When the reaction HCOOH* → CHOH* + O* on Ru(0001) precovered with 1.9 (EtCp) per nm² (1.59 nm² cell) is calculated with r2SCAN+rVV10//rev-vdW-DF2 (remark: the same calculation in rev-vdW-DF2 missed its lab check on clean surfaces' barriers; any barrier to entering the layer is left out), the transition-state energy relative to the gas-phase reactant is -0.21 eV.
When MoCl4(a) → MoCl3(a) + Cl(a) on the Mo(110) surface with a preadsorbed oxygen density of 10.7 atoms/nm² (supercell area of 1.12 nm²) is calculated with optB88-vdW//rev-vdW-DF2 (remark: the same calculation in rev-vdW-DF2 missed its lab check on clean surfaces' barriers; the layer has a lower arrangement that the search missed), the transition-state energy relative to the gas-phase reactant is -2.66 eV and the coverage-induced shift of the transition-state energy from its clean-surface value, both relative to the gas phase is 2.81 eV.